First-principles data

HSE06 ΔSCF on r2SCAN+rVV10 geometries predicts that a C atom (bonded to 3 H and In; one of 2 alike) of intact adsorbed InMe2(OiPr) on α-cristobalite SiO2(101) with 4.9 single silanols per nm² (coverage 0.61 per nm²) (remark: its lab check passed, but had no case like this; at best metastable, as a reacted form is lower) has a C 1s core-level binding energy (CLBE, from the surface's pre-adsorption vacuum level, aligned to one measured peak) of 289.37 eV.

CCSD(T)//ωB97X-D3(BJ) gives the gas-phase dissociative ionization e⁻ + Ir(NMe2)2 → Ir(NMe2) + NMe2⁺ (rearranged) + 2 e⁻ (remark: not checked against measurements) a thermochemical threshold at 0 K of 9.34 eV.

HSE06 predicts that amorphous indium gallium magnesium oxide (In:Ga:Mg = 1:1:1 in atomic ratio) with interstitial hydrogen (mean over samples, Fermi level at the conduction band minimum, against ½H2) (remark: a learned potential made the glass; not checked against measurements) has a lowest defect formation energy over all sites, charge state +1 of -0.77 eV and a defect formation energy at the lowest-energy site (q = -1, only the hydride counted for q = -1) of 0.43 eV.

transition-state theory on r2SCAN+rVV10 gives the Cr monomer at an A step (square microfacet) on Al(111) (remark: this method missed its lab check on barriers; the prefactor is assumed, and may be tenfold off; only a scale, as the barrier is under 3 kT) an exchange rate per path for step descent at 100 °C of 1.5e+11 s⁻¹, an exchange rate per path for step descent at 250 °C of 3.2e+11 s⁻¹ and an exchange rate per path for step descent at 400 °C of 4.9e+11 s⁻¹.

DD-PBE0 on HSE06 geometries gives an oxygen divacancy in zircon-type ZrSiO4 (charge -3, spin 1/2, about C1 symmetry, nucleus: O with 1 Si at 1.71 Å and 2 Zr at 2.12 to 2.20 Å, 3.9 Å from the atom with the most spin) an isotropic ¹⁷O hyperfine constant A_iso of 6.72 MHz, a uniaxial hyperfine constant b of the oxygen-17 nucleus (A∥ = a + 2b) of -1.26 MHz, a CQ(¹⁷O) of -3.16 MHz and a net unpaired spin inside the atomic Voronoi polyhedron of -0.004 electrons.

r²SCAN predicts that Si dopant on the P sublattice at the In-core Lomer dislocation (pure edge) in cubic indium monophosphide (InP) (F-43m, #216) (Burgers vector 1/2⟨110⟩, line along ⟨110⟩, glide plane (001), core structure: 5/7 ring, one defect per 16.7 Å of line) (remark: the crystal between the cell's cores is strongly sheared) has a shortest interatomic distance from Si in the bulk crystal (charge state -1) of 2.53 Å and a Lowdin charge of Si, bulk defect in charge state -1 of -0.29 e.

PBEsol ΔSCF on r2SCAN+rVV10 geometries predicts that a surface Ta atom (bonded to 3 N, and to O of the adsorbate; level with the adsorbate-free surface's top heavy atom) beside reacted MeOH (split into CH3O (on Ta) and H (on Ta)) on bare θ-TaN(0001), ending in Ta (coverage 1.12 per nm²) (remark: its lab check passed, but had no case like this; the surface is metastable, as it has a lower form; other products may be lower) has a ΔBE(Ta 4f7/2) vs. the substrate peak of -0.46 eV.

r2SCAN on HSE06 geometries gives Zr replacing Al adjacent to Zr replacing Al in wurtzite aluminium nitride (charge -1, spin 1/2, about Cs symmetry, nucleus: Al with 4 N at 1.88 to 1.90 Å, 5.4 Å from the atom with the most spin, mean of 2 alike) a ²⁷Al CQ of 1.72 MHz and a net unpaired spin inside the atomic Voronoi polyhedron of 0.002 electrons.

r2SCAN+rVV10 predicts that MoCl5 adsorbed on bare GaN(10-10) (coverage 1.01 per nm², reacted: split into MoCl3 (on Ga and N) and 2 × Cl (on Ga), 2 Mo-Cl bonds opened) (remark: not checked against measurements; other products may be lower) has a reactive chemisorption energy, gas-phase reference (negative = exothermic) of -5.01 eV.

r²SCAN predicts that Sn replacing Hf adjacent to a Cu interstitial in m-hafnium(IV) oxide (charge +3, atom: O with 1 Cu at 1.83 Å, 2 Hf at 2.18 to 2.20 Å and 1 Sn at 2.29 Å, 1.8 Å from the defect) has a QTAIM atomic charge of O in the ground state of -1.16 e and a shift in the QTAIM atomic charge of O from its value in the defect-free crystal of 0.14 e.

rev-vdW-DF2 predicts that an ordered monolayer of the phosphonic acid C8H19O3P (R-PO(OH)2 → RPO3* + H2, R = octyl) on bare Ir(111) (4.49 molecules per nm², 2 per cell) (remark: this kind of calculation missed its lab check; such changes were mostly too negative) has a change in work function after coating (Δφ) of -1.86 eV.

r²SCAN predicts that an O atom (bonded to 2 Ga and 1 Zn; 3.10 Å from the defect) at an O vacancy (charge 0; the missing O was bonded to 2 Ga and 1 Zn; nearest metals Ga at 1.7 Å, Zn at 1.9 Å, Ga at 2.9 Å, Ga at 3.0 Å and Ga at 3.6 Å) in amorphous GaZnO_x (Ga/Zn = 1/1) (remark: not checked against measurements; a learned potential made the glass; includes a lasting rearrangement of the glass; with the core hole its sign may differ) has an initial-state O 1s core-level binding energy shift relative to the O average in the defect-free film of -0.29 eV and an initial-state oxygen 1s core-electron binding energy minus that of the same atom without the defect of -0.40 eV.

RPBE ΔSCF on r2SCAN+rVV10 geometries predicts that an S atom (bonded to 3 O and C) of intact adsorbed MeSO3H on bare Co(0001) (coverage 1.19 per nm²) (remark: not checked against measurements; at best metastable, as a reacted form is lower) has a core-level S 2p3/2 binding-energy shift (relative to S bonded to 3 O and C in gaseous MeSO3H, after adding the adsorbate-free surface's work function) of -1.46 eV.

harmonic transition-state theory on r2SCAN+rVV10//rev-vdW-DF2 gives the reaction Ni(EtCp)2* → Ni(cyclo[C(CHCH3)CHCHCHCH])(EtCp)* + H* on Al/Ni-terminated NiAl(110) precovered with 4.9 C2H5 per nm² (1.64 nm² cell) (remark: the same calculation in rev-vdW-DF2 missed its lab check on clean surfaces' barriers; may be too fast, as any rise to the separated fragments isn't counted) a log10 of the rate constant of the forward reaction in s⁻¹ at 200 °C of 2.7, a log10 of the rate constant of the forward reaction in s⁻¹ at 300 °C of 4.5, a log10 of the rate constant of the forward reaction in s⁻¹ at 400 °C of 5.8 and a log10(reaction probability per collision from the gas) at 300 °C, site blocking by the layer ignored of -8.1.

rev-vdW-DF2 gives AlCl2 adsorbed on the Al/Cu-terminated (001) surface of η2-CuAl, indexed with b < c < a a total net Bader charge summed over the adsorbate atoms of -0.77 e, a work function change upon adsorption at one adsorbate per 1.23 nm² of 0.21 eV and a highest harmonic vibrational frequency of the adsorbate of 408 cm^-1.

r²SCAN predicts that an O atom (bonded to 3 In; 3.92 Å from the defect) at interstitial H (charge -1; as H on metal; nearest metals In at 1.8 Å, In at 1.9 Å, In at 2.9 Å, In at 3.2 Å and In at 3.3 Å) in amorphous InGaO_x (In/Ga = 3/1) (remark: not checked against measurements; a learned potential made the glass; usually not the lowest form at this charge; without the cell's charged background, about 0.2 eV higher per unit of positive charge; with the core hole its sign may differ) has an initial-state O 1s core-level binding energy shift relative to the O average in the defect-free film of -0.28 eV and an initial-state oxygen 1s core-electron binding energy minus that of the same atom without the defect of 0.04 eV.

PW6B95-D3(BJ)//ωB97X-D3(BJ) predicts that the reactant complex of the gas-phase abstraction Co(Me-amd)2 + H → Co(CH3NC(CH3)NCH2)(Me-amd) + H2 (triplet; Me-amd: N,N'-dimethylacetamidinate) (remark: not checked against measurements) has an enthalpy minus the summed enthalpies of the isolated reactants, all at 298 K of -99.6 kJ mol⁻¹.

BEEF-vdW on rev-vdW-DF2 geometries predicts that an ordered monolayer of the amine C12H27N (R-NH2 → RNH2*, R = dodecyl) on bare β-Ga2O3(010) (4.37 molecules per nm², 3 per cell) (remark: not checked against measurements; the uncoated surface has a lower, rebuilt form; includes a rearrangement of the surface) has a reaction energy per molecule relative to the uncoated surface and gas-phase molecules (negative = favorable) of -2.01 eV.

PW6B95-D3(BJ)//ωB97X-D3(BJ) predicts that Ir(EtCp)(CO)2 + OH → Ir(cyclo[C(CH2CH2)CHCHCHCH])(CO)2 + H2O in the gas phase (remark: the same calculation in ωB97M-V missed its lab check on activation energies) has an activation enthalpy ΔH‡ at 298 K for the doublet pathway from isolated reactants of -15.8 kJ mol⁻¹.

r²SCAN predicts that layered hexagonal (held flat) Al0.75Sc0.25N with Si on 6.25% of the cation sites and compensating vacancies on 2.08% of the cation sites (clamped to the wurtzite phase's (0001) plane at -3% biaxial strain, one quasi-random Al32Sc12Si3N48 cell) (remark: not checked against measurements) has a lattice parameter a of 3.119 Å and a lattice constant c of 4.763 Å.

optB88-vdW//rev-vdW-DF2 predicts that the reaction Al(CH3)2Cl* → Al(CH3)2* + Cl* on Al-terminated θ-CuAl2(001) precovered with 2.2 hfac per nm² (1.83 nm² cell, hfac: hexafluoroacetylacetonate) (remark: the same calculation in rev-vdW-DF2 missed its lab check on clean surfaces' barriers; the layer has a lower arrangement that the search missed; the surface itself rearranges; counts from the reactant's rearranged layer; the top may be too high, as its layer is in a higher form than the reactant's; the search may have missed a lower arrangement of the layer; any barrier to entering the layer is left out) has a TS energy vs. gas-phase reactant of -0.57 eV.

r²SCAN predicts that an O atom (bonded to 2 Ga and 1 Zn at 1.84 to 2.00 Å) in a-In–Ga–Zn–O with cation ratio In:Ga:Zn = 1:1:4 (defect-free, quenched sample 5) (remark: such values missed their lab check; a learned potential made the glass) has a ¹⁷O C_Q of 4.42 MHz and a ηQ of 0.46.

harmonic transition-state theory on RPBE//rev-vdW-DF2 predicts that the formation of SiH3SiH2SiH2* and HF* from Si3H8* and F* on the silicon-terminated HfSi(210) surface (indexed with b < c < a) (remark: an adsorbate has partly split; the barrier may be too low, as DFT didn't follow the whole path) has a 200 °C forward rate constant per site at unit coverages, log10(k/s⁻¹) of -5.0, a 300 °C forward rate constant per site at unit coverages, log10(k/s⁻¹) of -1.8, a 400 °C forward rate constant per site at unit coverages, log10(k/s⁻¹) of 0.4 and a base-10 logarithm of the per-site reverse rate constant in s⁻¹ at 300 °C and unit coverages of 7.6.

RPBE gives Cl at the hcp Ru Σ13 (31-40)[0001] symmetric tilt boundary (one solute atom per 0.83 nm²) (remark: only its sign in r2SCAN was checked against measurements; the host has moments that may be an artifact) a Rice-Wang strengthening energy per solute atom (positive = strengthening, negative = embrittling), solute in its most stable site on either fracture surface of -4.54 eV.